r2SCAN+rVV10 run on MoP(10-10) on GaP(110) finished: shortest nearest-neighbor distance across the interface = 2.23 angstrom, interface dipole = 0.725 eV
r2SCAN+rVV10 with HSE06 band edges run on F-43m CuI(110) on Fd-3m La2Zr2O7(110) finished: VBM of CuI relative to La2Zr2O7 = 2.16 eV, CBM of CuI relative to La2Zr2O7 = -0.832 eV
r2SCAN+rVV10 with HSE06 band edges run on Pb2O3(10-1)/Pb2ZrTiO6(100) [perovskite (110)] heterojunction finished: VBM of Pb2O3 relative to Pb2ZrTiO6 = 0.0301 eV
r2SCAN+rVV10 run on Au(100) on SrSe(100), coincidence cell 2 (remark: this method failed a lab check: work of separation) finished: W_sep = 0.952 J m⁻²